Calculated properties

r²SCAN run on AgY5S8 (I-4, #82) finished: ΔE(VB1–VB2) = 0.69 eV
r²SCAN run on lithium tetrafluoroaluminate (P21/c, #14) finished: ΔE(VB1–VB2) = 0.00 eV
r2SCAN+rVV10 run on AuCs2Cl5 (I4mm, #107) finished: ΔE(VB1–VB2) = 0.32 eV
r²SCAN run on magnesium sulfite (Pnma, #62) finished: ΔE(VB1–VB2) = 0.00 eV